First-principles data

HISS gives Cl_O at a singly Si-coordinated O dangling-bond site near the amorphous SiO2/1L-MoS2 interface (z = 1.5 Å into amorphous SiO2, with z = 0 at interface 1) (remark: one site in one model; not checked against measurements) a passivation reaction energy (negative if exothermic) exchanging atoms with Cl2 molecules and O2 molecules (Fermi level at mid-gap of monolayer MoS2) of -0.24 eV.
ωB97M-V/SMD//B3LYP-D4 gives the second intermediate in the aqueous cleavage of the Ti-N bond of TiF3-NHTi(OH)3 (a cluster model of the oxidised surface of a nitride of Ti) by HF with H3O⁺ (3 further explicit waters, etchant at 1 mol/L, its parts already together, a path on which the metal first binds the new group; at this point: with the bond whole and a new group other than water on the metal) a Ti-N Wiberg bond order (bond to the leaving group) of 0.63, an intrinsic atomic orbital charge on the central Ti of 1.64 e, an intrinsic atomic orbital charge on the leaving N of -0.90 e and a Ti-O Wiberg bond order (new bond) of 0.29.
r²SCAN+rVV10 gives the reaction H* + H* → H2(g) (recombinative desorption) at neighbouring atoms of two dimers in one row (Ge-H and Ge-H) on H-passivated Ge(001)-(2×1) with −1.5% biaxial in-plane strain (2.48 nm² slab cell) a zero-point correction to the activation barrier of -0.07 eV and a zero-point correction to the reaction energy (to the separated products) of -0.14 eV.
r2SCAN meta-GGA predicts that an O atom (bonded to 1 In and 2 Ga; 3.55 Å from the defect) at interstitial H (charge -1; as a hydroxyl; nearest metals Zn at 2.4 Å, Zn at 2.5 Å, In at 2.6 Å, Ga at 2.9 Å and Ga at 3.3 Å) in amorphous phase of In-Ga-Zn-O with 2:3:1 cation stoichiometry (remark: not checked against measurements; a learned potential made the glass; metals trap two of the electrons, and in HSE06 such forms are almost never as stable as charge +1; includes a lasting rearrangement of the glass; without the cell's charged background, about 0.2 eV higher per unit of positive charge; with the core hole its sign may differ) has an initial-state O 1s binding-energy shift (relative to its element's mean in the defect-free film) of -0.19 eV and an initial-state O 1s binding-energy shift (relative to the same atom without the defect) of 0.04 eV.
r²SCAN+rVV10 on rescaled rev-vdW-DF2 geometries predicts that Ta(110) with one top-layer Ta atom replaced by Pd (remark: the same calculation in rev-vdW-DF2 missed its lab check on pure metals) has a substitution energy (Pd taken from solid Pd, Ta returned to solid Ta) of -1.13 eV and a segregation energy (from the like site 4.6 Å deep, negative if this site is favored) of -0.35 eV.
harmonic transition-state theory on optB88-vdW//rev-vdW-DF2 gives the reaction Rh(acac)(cod)* → Rh(cod)* + acac* on Rh(111) precovered with 10.2 Si per nm² (1.57 nm² cell, acac: acetylacetonate, cod: 1,5-cyclooctadiene) (remark: the same calculation in rev-vdW-DF2 missed its lab check on clean surfaces' barriers; only an estimate, as no saddle converged; may be too fast, as any rise to the separated fragments isn't counted) a log10 of the reaction probability per collision from the gas (300 °C) of 0.0.
ωB97M-V/SMD//B3LYP-D4 predicts that the aqueous cleavage of the Si-Si bond of SiH-Si at a corner of a ten-atom cage cut from silicon and capped with H, as on a (111) face (a cluster model of silicon) by HF with H3O⁺ (3 further explicit waters, etchant at 1 mol/L, its parts already together, direct path with no adduct) (remark: this method missed its lab check) has a Gibbs energy of the reactant complex relative to the separated reactants (25 °C) of 31.8 kJ/mol, a Gibbs energy of the transition state relative to the separated reactants (Si-F forms, Si-Si breaks and 3 H transfers, 25 °C) of 153.7 kJ/mol and a Gibbs energy of the product complex relative to the separated reactants (25 °C) of -30.1 kJ/mol.
RPBE//rev-vdW-DF2 predicts that SiH2Cl on Si-terminated NbSi2(10-12) with 7.8 preadsorbed CH3 per nm² (simulation cell of 1.53 nm² in the surface plane) (remark: the same calculation in rev-vdW-DF2 missed its lab check on clean surfaces; the surface itself rearranges; the layer rearranges into a higher form than its reference, and a lower one may exist; may include a further rebuilding of the surface) has a formation energy (against SiH4(g), HCl(g) and H2(g)) of -0.06 eV and a change in adsorption energy from the clean surface (positive if weaker) of 0.96 eV.
harmonic transition-state theory on RPBE//rev-vdW-DF2 gives CH3CHCH2* → CH3CCH2* + H* on Al/Cu-terminated θ-CuAl2(101) a log10 of the backward rate constant in s⁻¹ (300 °C, per site at unit coverages) of 1.2 and a log10 of the reaction probability per collision from the gas (300 °C) of -17.6.
PBE0-D3(BJ) on r²SCAN+rVV10 geometries predicts that the reaction Zr-O + H2 → Zr-H + H-O of one molecule with one Zr-O bond in vitreous Zr2Al2O7 (averaged over 3 representative bonds) (remark: barely checked against measurements; a learned potential made the glass; probably about 0.2 eV too low, to judge by coupled cluster on molecules; the search is unsure in glasses with a metal; at some sites the attacked bond doesn't fully break; at some sites a higher saddle may lie on the way) has a transition-state energy (relative to the free gas and the empty glass) of 2.21 eV.
DFT (PBEsol) gives the Si vacancy on the Si termination of C11b-phase MoSi2(112) (top atoms rearranged into the most stable geometry found in the bulk-terminated surface cell) (remark: the same calculation in r2SCAN missed its lab check on pure metals' adatoms; may depend on the cell's size; this form of the face wouldn't be stable in equilibrium) a migration barrier (along [11-1]) of 1.11 eV and a migration barrier (across [11-1]) of 0.22 eV.
LAK ΔSCF on r²SCAN geometries gives an O atom (neighbours Zn at 1.98 Å (which has 4 O), In at 2.08 Å (5 O), Zn at 2.28 Å (5 O), In at 2.30 Å (5 O); 2.66 Å from the defect) at interstitial H (charge -1; as H on metal; nearest metals Zn at 1.6 Å, In at 1.9 Å, In at 3.1 Å, In at 3.3 Å and Zn at 3.5 Å) in amorphous phase of In-Ga-Zn-O with 2:1:3 cation stoichiometry (remark: not checked against measurements; a learned potential made the glass; usually not the lowest form at this charge; without the cell's charged background, about 0.2 eV higher per unit of positive charge) a core-level O 1s binding-energy shift (relative to its element's mean in the defect-free film) of -0.56 eV.
r²SCAN+rVV10//rev-vdW-DF2 gives the bond-breaking step MoCl5* → MoCl4* + Cl* on chlorine-precovered molybdenum (321), 7.2 Cl nm⁻² (simulation cell of 1.11 nm² in the surface plane) (remark: the same calculation in rev-vdW-DF2 missed its lab check on clean surfaces' barriers; the barrier may be too high, as the path starts above the reactants' lowest state; the layer rearranges into a higher form than its reference, and a lower one may exist; no saddle was found on the path; the clean surface's value is doubtful) an energy of the proposed path's top less that on the clean surface, both relative to the gas of 4.64 eV.
r2SCAN meta-GGA gives polar orthorhombic (Pca21) Hf0.25Zr0.75O2 with La on 6.25% of the cation sites and compensating vacancies on 1.56% of the O sites (stress-free, one quasi-random Zr23Hf7La2O63 cell) (remark: not checked against measurements) a Hill bulk modulus of 192 GPa and a Hill shear modulus of 96 GPa.
RPBE//rev-vdW-DF2 gives the surface step CH2CHCH2* + O* → CH2CHCH* + OH* on the (100) face of iridium (remark: not checked against measurements) a reaction energy (each species adsorbed separately) of -0.28 eV.
rev-vdW-DF2 predicts that H2 adsorbate on the clean (111) surface of aluminum (0.91 intact molecules per nm²) (remark: the same calculation in r2SCAN+rVV10 missed its lab check) has an adsorption energy (negative if bound) of -0.04 eV.
TASK on r²SCAN geometries predicts that MgZnO2:Al (space group Pmc2₁) with Al substituting 12.5% of Zn, [Al_Zn] = 2.6×10²¹ cm⁻³ (ordered alloy, periodic dopants in charge state q = 0, undoped lattice parameters from r2SCAN, w/o SOC) (remark: not checked against measurements) has a band velocity relative to the undoped band's (corrected for the array's band folding, at the Fermi surface) of 0.99, a spectral weight kept by the unfolded band (at the Fermi surface) of 97 %, a share of the band on Al (at the Fermi surface) of 1.3 % and a share of the band on the replaced atom before doping (at the Fermi surface) of 4.3 %.
LAK on r²SCAN geometries gives an O atom (bonded to 3 Ga; 3.55 Å from the defect) at an O vacancy holding one H (charge +1; as H on metal; the missing O was bonded to 2 Ga and 1 Zn; nearest metals Ga at 1.7 Å, Ga at 2.2 Å, Zn at 2.7 Å, Ga at 2.9 Å and Ga at 3.5 Å) in amorphous phase of In-Ga-Zn-O with 1:4:1 cation stoichiometry (remark: such values missed their lab check; a learned potential made the glass) a quadrupole coupling C_Q of ¹⁷O of 5.58 MHz.
r²SCAN ΔSCF on r²SCAN+rVV10 geometries predicts that a Si atom (bonded to 4 C) of intact adsorbed SiMe4 on clean monoclinic HfO2(001) surface (coverage = 0.95/nm2) (remark: its lab check passed, but had no case like this; the surface is metastable, as it has a lower form) has a core-level Si 2p3/2 binding energy (from the vacuum level of the adsorbate-free surface, calibrated to one measured line) of 105.73 eV.
PBE0-D3(BJ)//ωB97X-D3(BJ) predicts that the vapor-phase reaction of SiH3N(CH3)2 with In(CH3)3 to form SiH2(CH3)(N(CH3)2) and InH(CH3)2 (remark: not checked against measurements) has a reaction enthalpy at 298 K of -28.8 kJ/mol.
harmonic transition-state theory on r²SCAN+rVV10//rev-vdW-DF2 predicts that the reaction Ni(tmeda)Cl2* → Ni(CH3N(CH2)CH2CH2N(CH3)CH3)Cl2* + H* on Ni/Si-terminated NiSi(111) precovered with 7.8 Ni per nm² (1.54 nm² cell, tmeda: tetramethylethylenediamine) (remark: the same calculation in rev-vdW-DF2 missed its lab check on clean surfaces' barriers; an adsorbed state may be short-lived; it may split as it lands; may be too fast, as any rise to the separated fragments isn't counted; may be bound too weakly, as this method favours another spin) has a log10 of the forward rate constant in s⁻¹ (200 °C) of 4.5, a log10 of the forward rate constant in s⁻¹ (300 °C) of 6.0 and a log10 of the forward rate constant in s⁻¹ (400 °C) of 7.0.
DD-r²SCAN gives an interstitial ruthenium atom in 4H-silicon carbide (total magnetic moment 1 μB for q = -1 and 0 μB for q = -2) (remark: such values missed their lab check) a vertical emission energy if radiative (electron capture at charge -1) of 0.28 eV, a vertical photoionization energy (electron release from charge -2) of 1.40 eV, a vertical emission energy if radiative (hole capture at charge -2) of 2.10 eV and a vertical photoionization energy (hole release from charge -1) of 3.23 eV.
HSE06 hybrid DFT gives tungsten on the hafnium site in HZO (HfZrO4) (Pc) (polar orthorhombic phase, Hf and Zr in alternate (001) planes, charge -1, spin 3/2, about C1 symmetry, nucleus: Zr with 7 O at 2.05 to 2.29 Å, 3.42 Å from the atom with the most spin) (remark: hardly checked against measurements for such a metal; the isotropic part is numerically unsure by about 3 MHz; the isotropic part lacks core polarization) an isotropic ⁹¹Zr hyperfine coupling a of -4.17 MHz.
DFT (PBEsol) predicts that Bi3 adsorbed on single-layer 1T-SnS2 (most stable configuration found, no reaction with the surface) (remark: the same calculation in r2SCAN+rVV10 missed its lab check) has a binding energy per atom against free atoms (positive if bound) of 2.28 eV.
HSE06 hybrid DFT predicts that a threefold-coordinated In atom (two As neighbors, one O neighbor, one dangling bond) near the Al2O3/In-terminated InAs(001) interface (in the InAs layer, 0.5 Å from its lower cation-terminated (001) boundary with Al2O3 (interface 2)) (remark: one site in one model) has a net spin moment (charge state 0) of 1 μB, a length of the In atom's shortest bond, to O (charge state 0) of 2.156 Å, an intrinsic atomic orbital (IAO) charge of the In atom (charge state 0) of 0.51 e and a largest Hirshfeld spin of one atom, on In (charge state 0) of 0.39 μB.
rev-vdW-DF2 gives the band of the rock of NH2 bonded to Si (mixed with the Si-N stretch of NH2 bonded to Si; the higher in wavenumber of 2 such; 4 modes per cell) at the reacting site after the step N-MoF5* + NH3 → N-MoF4(NH2)* + HF (earlier: MoF6 binds at N-H and loses F as HF; one surface proton had also moved) on β-Si3N4(0001) with 6.0 NH2 and 6.0 NH per nm² (1.5 nm² cell) (remark: such values missed their lab check in r2SCAN+rVV10; the product may have lower forms; less sure, as it couples to atoms that were held) a harmonic wavenumber (intensity-weighted mean) of 867 cm-1.
r²SCAN+rVV10 predicts that monoclinic P21/c ZrO2 (001) sandwiched between N-terminated TiN(111) electrodes under short-circuit conditions (8 cation planes thick, clamped to the polar phase's lattice, twofold axis a along the polar phase's long axis, rock-salt TiN strained to fit the film, abrupt single-domain model) (remark: not checked against measurements) has a lower principal strain of the electrode to fit the film (positive if tensile) of 1.7 % and a higher principal strain of the electrode to fit the film (positive if tensile) of 1.9 %.
PBEsol on HSE06 geometries predicts that F on O's site next to Y on Zr's site in monoclinic ZrO2 (P21/c) (charge +1, spin 1/2, on the O site with 3 Zr at a mean 2.09 Å, about C1 symmetry, nucleus: F with 2 Zr at 2.13 to 2.29 Å and 1 Y at 2.23 Å, part of the defect, 2.82 Å from the atom with the most spin) (remark: in a test radical the isotropic part was over 25% off the all-electron value) has an isotropic ¹⁹F hyperfine coupling a of 2.52 MHz and an axial ¹⁹F hyperfine coupling b (A∥ = a + 2b) of 6.27 MHz.
r²SCAN+rVV10 predicts that the band of the O-H stretch of weakly hydrogen-bonded OH bonded to three La (the higher in wavenumber of 2 such; one mode per cell) on hydroxylated hexagonal La2O3(0001), with 10.0 OH per nm² (1.2 nm² cell) (remark: such values missed their lab check in r2SCAN+rVV10; one of several forms of this termination) has a harmonic wavenumber of 3778 cm-1 and a harmonic wavenumber with D in place of H of 2750 cm-1.
HISS + transition-state theory with a kT/h prefactor predicts that a regular Ga-O bond near the interface of Al2O3 on Al0.25Ga0.75N(0001) (0.1 Å into the amorphous Al2O3 from interface 1, the Ga face, (0001), of Al0.25Ga0.75N against Al2O3, total charge 0, reaction: Ga-O + H2 → Ga-H + H-O) (remark: one path at one site in one model; not checked against measurements) has a log10 of the zero-point-corrected forward rate per second (at 125 °C) of 2.3, a log10 of the zero-point-corrected forward rate per second (at 400 °C) of 6.9, a log10 of the zero-point-corrected reverse rate per second (at 125 °C) of 7.1 and a log10 of the zero-point-corrected reverse rate per second (at 400 °C) of 9.7.
HSE06 hybrid DFT predicts that an interface-adjacent O vacancy for o-Hf0.5Zr0.5O2(100) on a-Al2O3 (interface 1 + 5.9 Å into o-Hf0.5Zr0.5O2, 1 hafnium + 2 zirconium neighbours) (remark: one site in one model; a metastable level; the defect moves or rebonds away from this site; this method missed its lab check) has a transition level above valence band of orthorhombic Hf0.5Zr0.5O2 (+2/+1) of 4.85 eV, a transition level below conduction band of orthorhombic Hf0.5Zr0.5O2 (+2/+1) of 0.71 eV, a transition level above valence band of amorphous Al2O3 (+2/+1) of 4.64 eV and a transition level below conduction band of amorphous Al2O3 (+2/+1) of 0.80 eV.
HSE06 hybrid DFT gives Ni on Mg's site in MgO (Fm-3m) (charge +1, spin 1/2, about D4h symmetry, nucleus: Mg with 6 O at 2.08 to 2.11 Å, 4.23 Å from the atom with the most spin, mean of 2 alike) (remark: the isotropic part lacks core polarization) a principal ²⁵Mg hyperfine value (smallest in size) of -1.62 MHz, a principal ²⁵Mg hyperfine value (middle in size) of -1.62 MHz and a principal ²⁵Mg hyperfine value (largest in size) of -2.58 MHz.